DFT results

* lead cadmium tin selenide PbCdSn$_{2}$Se$_{4}$ (#12), +3% biaxial strain parallel to (010): HSE06 lattice constant a 14.37 Å, lattice constant b 4.162 Å, lattice constant c 7.619 Å, density 6.468 g/cm³, mean distance to the nearest neighbour 2.890 Å, shortest distance from Pb to its first shell of neighbours 3.064 Å
* wurtzite ZnTe (#186), +1% biaxial strain parallel to (11$\bar{2}$0): HSE06 lattice constant a 4.361 Å, lattice constant c 7.203 Å, density 5.448 g/cm³, mean distance to the nearest neighbour 2.667 Å, shortest distance from Zn to its first shell of neighbours 2.667 Å, longest distance from Zn to its first shell of neighbours 2.685 Å [experiment: unstrained ZnTe (hexagonal high-temperature form, P63mc): a = 4.31, c = 7.09 Å (high-temperature form, above 430 C); unstrained ZnTe (sphalerite type, F-43m): density 5.641 g/cm³ (298 K, X-ray diffraction)]
* GaGeS (#12): rVV10 lattice constant a 6.655 Å, lattice constant b 3.861 Å, lattice constant c 11.11 Å, density 4.141 g/cm³, mean distance to the nearest neighbour 2.421 Å, mean distance from S to its 3 nearest neighbours 2.429 Å
* magnesium zinc oxide Mg$_{3}$ZnO$_{4}$ (#47), at a pressure of 8 GPa: r2SCAN lattice constant a 2.943 Å, lattice constant b 4.156 Å, lattice constant c 5.880 Å, density 4.670 g/cm³, mean distance to the nearest neighbour 2.069 Å, shortest distance from Mg to its first shell of neighbours 2.052 Å
* β-cristobalite SiO$_{2}$ (#122), -0.8% biaxial strain parallel to (001): HSE06 lattice constant a 4.995 Å, lattice constant c 7.357 Å, density 2.174 g/cm³, mean distance to the nearest neighbour 1.609 Å, shortest distance from Si to its first shell of neighbours 1.609 Å, longest distance from Si to its first shell of neighbours 1.609 Å [experiment: unstrained SiO2 (amorphous, fused quartz): density 2200 kg/m³, or 2.2 g/cm³ (298 K); unstrained SiO2 (β-cristobalite, I-42d): a = 5.07, c = 7.17 Å]
* BaAl$_{2}$Se$_{2}$Te$_{2}$ (#66), ε_[100] = +1%, uniaxial: r2SCAN lattice constant a 6.585 Å, lattice constant b 11.86 Å, lattice constant c 11.90 Å, density 4.321 g/cm³, mean distance to the nearest neighbour 2.628 Å, shortest distance from Ba to its first shell of neighbours 3.531 Å
* Lu2S2Se (Immm): r2SCAN lattice constant a 3.923 Å, lattice constant b 5.277 Å, lattice constant c 12.38 Å, density 6.391 g/cm³, mean distance to the nearest neighbour 2.691 Å, mean distance from Se to its 4 nearest neighbours 2.801 Å
* Al3As2Sb (I-4m2), +0.75% biaxial strain in the (110) plane: r2SCAN lattice constant a 4.137 Å, lattice constant c 17.64 Å, density 3.877 g/cm³, mean distance to the nearest neighbour 2.516 Å, shortest distance from Sb to its first shell of neighbours 2.632 Å, longest distance from Sb to its first shell of neighbours 2.632 Å
* Ta4Ru3Al (P4/mmm): PBEsol lattice constant a 2.988 Å, lattice constant c 14.20 Å, density 13.80 g/cm³, mean distance to the nearest neighbour 2.724 Å
* Al$_{3}$BN$_{2}$P$_{2}$ (#115), at a pressure of 12 GPa: r2SCAN lattice constant a 3.251 Å, lattice constant c 9.092 Å, density 3.140 g/cm³, mean distance to the nearest neighbour 1.911 Å, shortest distance from N to its first shell of neighbours 1.885 Å, longest distance from N to its first shell of neighbours 1.900 Å
* CO2 (R-3m): HSE06+D3 (remark: doubtful: two programs disagree under rVV10) lattice constant a 5.411 Å, lattice constant c 5.479 Å
* Al$_{6}$P$_{5}$As (#21), at a pressure of 3 GPa: r2SCAN lattice constant a 5.448 Å, lattice constant b 16.34 Å, lattice constant c 5.448 Å, density 2.683 g/cm³, mean distance to the nearest neighbour 2.352 Å, shortest distance from P to its first shell of neighbours 2.346 Å
* Rh4Sn3Pb5 (P-43m): r2SCAN lattice constant a 6.526 Å, density 10.78 g/cm³, mean distance to the nearest neighbour 2.803 Å, shortest distance from Pb to its first shell of neighbours 2.755 Å, longest distance from Pb to its first shell of neighbours 3.263 Å
* tetragonal Cu$_{2}$HgI$_{4}$: HSE06 lattice constant a 6.177 Å, lattice constant c 12.62 Å, density 5.761 g/cm³, mean distance to the nearest neighbour 2.672 Å [experiment: a = 6.078, c = 12.254 Å (β), density 6.116 g/cm³ (tetragonal (red))]
* Mg-Ag compound Mg$_{5}$Ag$_{3}$ (#65): r2SCAN (remark: doubtful: the k-mesh, or the interpolation on it, may be too coarse) lattice constant a 6.830 Å, lattice constant b 9.449 Å, lattice constant c 4.671 Å
* 1T-HfS$_{2}$ (#164), at a pressure of 4 GPa: HSE06+D3 lattice constant a 3.558 Å, lattice constant c 5.578 Å, density 6.589 g/cm³, mean distance to the nearest neighbour 2.510 Å, shortest distance from S to its first shell of neighbours 2.510 Å, longest distance from S to its first shell of neighbours 2.510 Å [experiment: HfS2 (1T, P-3m1) at ambient pressure: a = 3.63 Å; HfS2 (hexagonal, P-3m1) at ambient pressure: density 6.03 g/cm³ (theoretical density)]
* CH$_{4}$ (#15), at a pressure of 2 GPa: HSE06+D3 lattice constant a 6.755 Å, lattice constant b 3.598 Å, lattice constant c 6.792 Å, density 0.749 g/cm³, mean distance to the nearest neighbour 1.086 Å, shortest distance from H to its first shell of neighbours 1.085 Å
* magnesium zinc oxide Mg$_{3}$Zn$_{4}$O$_{7}$ (#160), +1% biaxial strain parallel to (0001): r2SCAN lattice constant a 3.257 Å, lattice constant c 54.69 Å, density 4.426 g/cm³, mean distance to the nearest neighbour 1.975 Å, shortest distance from Mg to its first shell of neighbours 1.974 Å, longest distance from Mg to its first shell of neighbours 1.986 Å
* calcium indium gallium arsenide Ca$_{2}$InGaAs$_{2}$ (#99), at a pressure of 3 GPa: r2SCAN lattice constant a 4.088 Å, lattice constant c 8.762 Å, density 4.701 g/cm³, mean distance to the nearest neighbour 2.588 Å, mean distance from the As site to its first shell of neighbours 2.761 Å
* lithium tantalum oxide Li$_{3}$TaO$_{4}$ (#12): HSE06 lattice constant a 9.875 Å, lattice constant b 3.044 Å, lattice constant c 5.117 Å, density 5.891 g/cm³, mean distance to the nearest neighbour 1.979 Å, β of the conventional cell 103.1 °
* manganese copper nitride MnCuN (#129), at a pressure of 12 GPa: r2SCAN lattice constant a 2.817 Å, lattice constant c 7.217 Å, density 7.683 g/cm³, mean distance to the nearest neighbour 1.970 Å, mean distance from the Mn site to its 5 nearest neighbours 2.020 Å
* titanium niobium antimonide Ti$_{2}$NbSb (#123): r2SCAN lattice constant a 3.481 Å, lattice constant c 5.975 Å, density 7.118 g/cm³, mean distance to the nearest neighbour 2.870 Å
* Y-Sc-Cu compound YScCu$_{6}$ (#123): r2SCAN (remark: doubtful: two programs disagree under PBEsol) lattice constant a 4.301 Å, lattice constant c 6.467 Å
* LuSb₂O₄Cl (P4/mmm): HSE06 lattice constant a 3.740 Å, lattice constant c 8.746 Å, density 7.030 g/cm³, mean distance to the nearest neighbour 2.309 Å